| Crystal | Space group | Theory | Remark | Heat of formation [eV/atom] | expt. |
|---|---|---|---|---|---|
| Ru2PtPd | P4/mmm, #123 | r2SCAN+rVV10 | doubtful: it includes the strain energy of another functional's geometry | 0.2 | - |
| FeCu4In | F-43m | PET-OMat-S (machine-learned potential) | not the ground state | 0.2 | - |
| Sn4SeTe7 | Cm, #8 | rVV10 | doubtful: it relaxed to a cell whose proportions differ from the given one's by over 8% | -0.1 | - |
| Hf4BN | Cmmm, #65 | SevenNet-0 (machine-learned potential) | - | -0.9 | - |
| LaRhSiN | P4/nmm, #129 | r²SCAN | - | -1.4 | - |
| CsCaLaCl6 | P312 | r²SCAN | - | -2.6 | - |
| TaNbMo2 | F-43m, #216 | r²SCAN | - | -0.1 | - |
| Mg2Mn5Se2Te5 | R3m, #160 | r²SCAN | not the ground state | -0.8 | - |
| Ca2In4Si3Ge | Cm | r²SCAN | - | -0.2 | - |
| WNi3 | Pm-3n, #223 | r2SCAN+rVV10 | - | 0.0 | - |
| chalcopyrite CuGaSe2 | I-42d | r²SCAN | - | -0.6 | formation enthalpy = -316.6 kJ/mol |
| Pb2Sn2TeSSe2 | Pm, #6 | PET-OMAD-S (machine-learned potential) | - | -0.4 | - |